{"compound": "the gas-phase dissociative ionization e⁻ + RhCp(vtms)(CO) → Rh(vtms)(CO) + Cp⁺ + 2 e⁻", "system": "vtms: vinyltrimethylsilane", "method": "PBE0-D3(BJ)//ωB97X-D3(BJ)", "remark": "not checked against measurements", "thermodynamic threshold energy at 0 K [eV]": 11.69}
{"compound": "short-circuited TaN(111)/Hf0.5Zr0.5O2(001)/TaN(111) capacitor with a polar Pca2_1 film and Ta-terminated electrodes", "system": "8 cation planes thick, ordered alloy, rock-salt TaN strained to fit the film, abrupt single-domain model, polarization counted from cubic fluorite, with 1/2 O removed for each outermost cation at its top interface, polarized toward the top interface, at the interface that the polarization points toward", "method": "r²SCAN+rVV10", "remark": "not checked against measurements; an electrode reconstructed; the film reconstructed here", "d(outermost film cations–first electrode plane) [Å]": 2.48, "first-layer buckling of the electrode [Å]": 0.44, "electrode Bader charge (half nearest the interface) [e/nm²]": -0.08, "average net charge on the film's outermost oxygen atoms from Bader analysis [e]": -1.38, "maximum vertical offset Δz of the film's O from its outermost cations (positive toward the electrode) [Å]": 1.18}
{"compound": "amorphous In-Ga-O with In:Ga = 1:2", "system": "O atom (bonded to 1 In and 2 Ga; to 2 In and 2 Ga without the defect; 3.12 Å from the defect) at interstitial H (charge +1; as a hydroxyl; nearest metals Ga at 2.3 Å, In at 2.7 Å, Ga at 3.1 Å, In at 3.3 Å and Ga at 3.3 Å)", "method": "HSE06 on r²SCAN geometries", "remark": "such values missed their lab check; a learned potential made the glass", "¹⁷O QCC (C_Q) [MHz]": 3.38}
{"compound": "monoclinic zirconia", "space_group": "P2_1/c, no. 14", "system": "La replacing Zr next to C replacing O, charge -1, at a 4-fold site of O, C1 symmetry, local vibrational mode: the only one, an asymmetric Zr-C-Zr stretch", "method": "RPBE at r²SCAN's lattice", "remark": "its lab check passed, but had no case like this", "wave number within the harmonic approximation [cm-1]": 852}
{"compound": "CH3 on PF3-covered, Si-terminated CoSi2(111) (PF3 coverage 1.8 nm⁻²)", "system": "lateral cell area: 1.12 nm²", "method": "rev-vdW-DF2", "remark": "this method missed its lab check on clean surfaces", "adsorption energy ΔE_ads (exothermic negative) [eV]": -2.32, "E_ads − E_ads(clean surface), positive if weaker [eV]": 0.03}
{"compound": "atomic Sn on a single PtSe2 sheet (1T polytype, isolated adatom)", "method": "transition-state theory on r²SCAN+rVV10", "remark": "this method missed its lab check on barriers; relaxed in another spin state, of nearly the same energy; may depend on the cell and k-mesh", "Γ_hop per path in the easiest direction at 25 °C [s⁻¹]": 6e+10}
{"compound": "Si-C bond oxidation of SiF3-CH2SiH3 (cluster model for SiC or SiCO) by aqueous HO2⁻", "system": "stepwise oxidation mechanism, 3 additional explicit waters, etchant concentration 1 mol/L", "method": "PBE0-D3(BJ)/SMD//B3LYP-D4", "remark": "this method missed its lab check; the change with temperature is unreliable", "log10 of the per-bond transition state theory rate in s⁻¹ at 80 °C in 1 M etchant": -5.4}
{"compound": "reaction Si2H6* + Cl* → SiH3SiH2* + HCl* on Si-terminated PtSi(011) (axes b < a < c) precovered with 6.3 Cl per nm²", "system": "lateral cell area: 1.58 nm²", "method": "harmonic transition-state theory on r²SCAN+rVV10//rev-vdW-DF2", "remark": "the same calculation in rev-vdW-DF2 missed its lab check on clean surfaces' barriers; the barrier may be too high, as the path starts above the reactants' lowest state; the surface itself rearranges; the layer rearranges into a higher form than its reference, and a lower one may exist", "lg(k_rev/s⁻¹) at 300 °C, site-normalised, unit coverages": -0.7}
{"compound": "RuAl", "space_group": "Pm-3m", "system": "Nb on Al's site", "method": "r²SCAN", "QTAIM atomic charge q(Nb) [e]": 1.37, "μ(Nb) [μ_B]": 0, "V_rel [Å^3]": 5.4, "d_min(Nb-Ru) [Å]": 2.62, "d_min(Nb-Al) [Å]": 3.00}
{"compound": "molybdenum disulfide (MoS2)", "system": "struck Mo lattice atom, 2H, atom with 6 S neighbours, 150-atom supercell, 0 K, lattice constants from r2SCAN+rVV10, PKA direction ≈3° from [10-10], 65° from the direction to a bonded neighbour, path passing 1.4 Å from the Mo atom 2.8 Å along it, one MD run with a 51.4 eV PKA", "method": "HSE06 on r²SCAN geometries", "remark": "not checked against measurements; run without spin, though a magnetic state lies lower", "stored defect energy after relaxation [eV]": 9.82}
{"compound": "amorphous In-Ga-O with In:Ga = 1:5", "system": "O atom (neighbours Ga at 1.87 Å (which has 4 O), Ga at 1.88 Å (4 O), Ga at 1.97 Å (4 O); 1.99 Å from the defect) at an O vacancy (charge +2; the missing O was bonded to 1 In and 2 Ga; nearest metals Ga at 2.1 Å, Ga at 2.3 Å, In at 2.4 Å, Ga at 3.1 Å and Ga at 3.2 Å)", "method": "r²SCAN with a full core hole", "remark": "such values missed their lab check; a learned potential made the glass; includes a lasting rearrangement of the glass", "defect-induced shift of the same atom's O K-edge onset [eV]": 0.36, "O K-edge XAS spectral centroid relative to that of the same atom in the absence of the defect [eV]": -0.09}
{"compound": "rutile germanium dioxide", "space_group": "P4_2/mnm, no. 136", "system": "Ag replacing Ge, total spin moment of 2 μB in the -1 charge state and 1 μB in the -2 charge state", "method": "HSE", "remark": "such barriers missed their lab check, and real ones can be far lower", "classical electron-capture energy barrier from the crossing of the configuration-coordinate curves, initial charge -1 [eV]": 0.01, "Marcus-theory energy barrier to electron capture, initial charge -1 [eV]": 0.01, "Eb,p (classical, CC diagram, q = -2 before capture) [eV]": 1.37, "Marcus-theory energy barrier to hole capture, initial charge -2 [eV]": 1.25}
{"compound": "5-layer stack of BN in Ab Ca Ac Ba Ab stacking", "system": "registry given bottom first, anions in caps", "method": "optB86b-vdW", "remark": "not checked against measurements; this method probably binds layers somewhat too strongly", "interlayer binding energy per interface [meV/Å²]": 25.45}
{"compound": "rearranged bare-surface C54-TiSi2(001) with 7.7 F atoms per nm² adsorbed", "system": "removal of one surface atom as Ti(g), A = 1.57 nm² per surface cell", "method": "r²SCAN+rVV10", "remark": "not checked against measurements; a rebuilt layer, which a real surface needn't reach; an upper bound", "lowest removal energy found among the sites, with any ligands supplied by the surface [eV]": 6.99}
{"compound": "[Cd(H2O)7]²⁺(aq) + C10H12N2O8⁴⁻(aq) ⇌ [Cd(C10H12N2O8)(H2O)]²⁻(aq) + 6 H2O", "system": "ligand, in any protonation state: ethylenediaminetetraacetate", "method": "LC-ωPBE-D3(BJ)/SMD//B3LYP-D4 with no outer waters", "remark": "the same calculation in ωB97M-V/SMD missed its lab check; the method's mean absolute error on like measurements is 10.4 log units", "log10 K_assoc at T = 25 °C": 45.0}
{"compound": "tetragonal silica (SiO2)", "space_group": "P4_12_12, no. 92", "system": "α-cristobalite structure, shear system (011)[100], remaining stresses zero", "method": "r²SCAN", "τ_true at shear strain γ = 1.4% [GPa]": 0.50, "τ_true at shear strain γ = 3.5% [GPa]": 1.24, "τ_true at shear strain γ = 7% [GPa]": 2.46, "τ_true at shear strain γ = 10.5% [GPa]": 3.64, "τ_true at shear strain γ = 14% [GPa]": 4.80, "τ_true at shear strain γ = 17.5% [GPa]": 5.94}
{"compound": "O vacancy holding one H in amorphous Sn-Zn oxide (Sn:Zn = 2:1)", "method": "HSE06 (relaxed in HSE06)", "remark": "a learned potential made the glass; not checked against measurements", "σ(ΔE) over sites per H for vacancy filling from H2(g), q_empty = 0, q_filled = +1, EF = E_CBM [eV]": 0.49, "σ(ΔE) over sites per H for vacancy filling from H2(g), q_empty = +2, q_filled = +1, EF = E_CBM [eV]": 0.41}
{"compound": "gaseous NbCl5(PMe3)", "system": "name: pentachloro(trimethylphosphine)niobium", "method": "ωB97X-D3(BJ)", "charge on the Nb atom from Hirshfeld population analysis (HPA) [e]": 0.66, "minimum Hirshfeld atomic charge q(Cl) [e]": -0.20, "highest Hirshfeld charge on any Cl atom [e]": -0.17, "Hirshfeld charge on the trimethylphosphine ligand [e]": 0.28}
{"compound": "pseudomorphic Si0.5Ge0.5 on Si(001)", "system": "Ge atom (bonded to 1 Si at 2.40 Å and 2 Ge at 2.44 to 2.59 Å; 2.1 Å from the defect's centre; 2.1 Å into the Si0.5Ge0.5 from the interface) at a Si vacancy (charge 0; 0.7 Å into the Si0.5Ge0.5 from the interface) in a stack", "method": "HSE", "remark": "one small model of the interface", "IAO partial charge on Ge in the ground state [e]": -0.04}
{"compound": "silicon (Si)", "system": "substitutional Te next to substitutional Pt, charge +1, spin 1/2, about Cs symmetry, nucleus: Te with 3 Si at 2.57 Å and 1 Pt at 2.59 Å, part of the defect, 2.59 Å from the atom with the most spin", "method": "HSE", "remark": "rough, as it's sensitive to the k-mesh; the isotropic part lacks core polarization; in a test radical the isotropic part was over 25% off the all-electron value", "isotropic ¹²⁵Te hyperfine coupling a [MHz]": 112, "anisotropic ¹²⁵Te hyperfine constant b (A∥ = a + 2b) [MHz]": 6.48}
{"compound": "a-In–Ga–Zn–O with cation ratio In:Ga:Zn = 3:1:1", "system": "In atom (bonded to 6 O at 2.09 to 2.26 Å), quenched, defect-free, sample ID 7", "method": "HSE06 on r²SCAN geometries", "remark": "such values missed their lab check, which had only other elements; a learned potential made the glass", "quadrupole coupling constant C_Q of ¹¹⁵In [MHz]": -146}
{"compound": "C-type yttrium oxide", "system": "interstitial H next to Zr replacing Y, charge -1, spin 1/2, on the Y site with 6 O at a mean 2.28 Å, about C1 symmetry, nucleus: O with 1 Zr at 2.17 Å and 3 Y at 2.25 to 2.32 Å, 2.17 Å from the atom with the most spin", "method": "HSE", "atomic p spin population ρp (PAW sphere) [electrons]": 0.009}
{"compound": "gaseous BCl2(hmds)⁻", "system": "doublet, anion of: (bis(trimethylsilyl)amino)dichloroborane", "method": "ωB97X-D3(BJ)", "remark": "the ion is at best metastable", "charge on the B atom from Hirshfeld population analysis (HPA) [e]": -0.01, "minimum Hirshfeld atomic charge q(Cl) [e]": -0.25, "highest Hirshfeld charge on any Cl atom [e]": -0.23, "summed Hirshfeld atomic charges of the bis(trimethylsilyl)amido ligand [e]": -0.51, "net Hirshfeld spin population at the B site": 0.55, "Hirshfeld Nα − Nβ for each Cl atom": 0.10}
{"compound": "a-In–Ga–Zn–O with cation ratio In:Ga:Zn = 2:3:1", "system": "O atom (bonded to 1 In and 2 Ga; 3.36 Å from the defect) at interstitial H (charge -1; as H on metal; nearest metals In at 1.7 Å, In at 3.0 Å, Ga at 3.1 Å, Ga at 3.3 Å and Ga at 3.6 Å)", "method": "HSE06 on r²SCAN geometries", "remark": "such values missed their lab check; a learned potential made the glass; usually not the lowest form at this charge", "¹⁷O QCC (C_Q) [MHz]": 4.72}